Simulation summary

## FeBe3 (I4/mmm), NSP calculation
r2SCAN results
E_form: -0.06 eV atom⁻¹

## MgBe2Se3 (Fdd2)
HSE06 results
computed band-gap energy: 3.58 eV

## BaBi2O6 (P-31m)
HSE06 results
computed E_g (direct): 2.86 eV
computed SOC-corrected band gap: 2.85 eV
measured: optical gap 2.6 eV (diffuse reflectance), band gap 1.93 eV (PbSb2O6 type)

## FeRh3Al4 (P4/mmm), (110) surface plane
r2SCAN results
surface energy per unit area: 2.09 J m⁻²